Neutral Si on the Zn site (site 3 of 3) in Sr2Zn4GeSi3 (space group No. 115) (relative to the pure elements, supercell of 30 atoms) was studied in BEEF-vdW (remark: doubtful: it includes the strain energy of another functional's geometry), where its defect formation energy equals 0.6 eV.
Within PET-OMat-S (machine-learned potential), the neutral N vacancy (next to 4 W) in TiWN2 (space group No. 156) (relative to the pure elements, supercell of 32 atoms) is found to have a defect formation energy of 0.9 eV.
Within HSE06, the neutral Sb vacancy in La5Ge2Sb (space group No. 69) (relative to the pure elements, supercell of 32 atoms) (remark: doubtful: it includes the strain energy of another functional's geometry) is found to have a defect formation energy of 3.9 eV.
The neutral C vacancy (site 2 of 2) in Ti6TaAlC4 (space group No. 187) (relative to the pure elements, supercell of 48 atoms) was studied in r2SCAN+D3(BJ)-ATM, where its defect formation energy equals 2.4 eV.